Computed values

## vanadium aluminum carbide (#194), substitutional K on the vanadium site (K_{V})
r2SCAN results
magnetic moment of K: 0.02 μB
relaxation volume: 17.7 Å³
shortest K-C distance: 2.46 Å
shortest K-Al distance: 2.67 Å
shortest K-V distance: 3.00 Å